A Zn atom (bonded to 4 O; 2.03 Å from the defect) at an O vacancy (charge +2; the missing O was bonded to 2 In, 1 Ga and 1 Zn; nearest metals In at 1.9 Å, Zn at 2.0 Å, Ga at 2.4 Å, In at 2.6 Å and Zn at 3.2 Å) in amorphous In-Ga-Zn oxide (In:Ga:Zn = 1:1:4) was studied in r2SCAN (remark: not checked against measurements; a learned potential made the glass; without the cell's charged background, about 0.2 eV higher per unit of positive charge; with the core hole its sign may differ), where its Zn 1s XPS binding energy shift (initial-state approximation) referenced to the mean of all Zn sites in the defect-free film equals 0.59 eV and its ΔE$_B$(Zn 1s, initial state) with respect to the same site in the defect-free cell equals 0.11 eV.

Within r2SCAN, a Zn atom (neighbours O at 1.88, 1.95, 1.97 and 2.00 Å; nearest metal In at 3.03 Å) in amorphous In-Ga-Zn oxide (In:Ga:Zn = 2:1:1) (defect-free, quenched sample 4) (remark: not checked against measurements; a learned potential made the glass) is found to have a Zn 1s XPS binding energy shift (initial-state approximation) referenced to the mean of all Zn sites in the defect-free film of -0.47 eV.

A Zn atom (bonded to 4 O; 2.42 Å from the defect) at interstitial H (charge -1; as a hydroxyl; nearest metals Zn at 2.4 Å, Zn at 2.4 Å, Zn at 2.4 Å, Ga at 2.9 Å and Zn at 2.9 Å) in amorphous Ga-Zn mixed oxide with a molar Ga-to-Zn ratio of 1:5 was studied in r2SCAN (remark: not checked against measurements; a learned potential made the glass; metals trap two of the electrons, and in HSE06 such forms are almost never as stable as charge +1; without the cell's charged background, about 0.2 eV higher per unit of positive charge; with the core hole its sign may differ), where its Zn 1s XPS binding energy shift (initial-state approximation) referenced to the mean of all Zn sites in the defect-free film equals 0.35 eV and its ΔE$_B$(Zn 1s, initial state) with respect to the same site in the defect-free cell equals 0.19 eV.

Within r2SCAN, a Zn atom (bonded to 5 O; to 4 O without the defect; 2.77 Å from the defect) at interstitial H (charge +1; as a hydroxyl; nearest metals Ga at 2.4 Å, In at 2.6 Å, Zn at 2.8 Å, Ga at 3.2 Å and Zn at 3.3 Å) in low-density a-InGaZnO$_4$ model with ρ = 4.75 g·cm⁻³ (remark: not checked against measurements; a learned potential made the glass; without the cell's charged background, about 0.2 eV higher per unit of positive charge; with the core hole its sign may differ) is found to have a Zn 1s XPS binding energy shift (initial-state approximation) referenced to the mean of all Zn sites in the defect-free film of 0.13 eV and a ΔE$_B$(Zn 1s, initial state) with respect to the same site in the defect-free cell of 0.69 eV.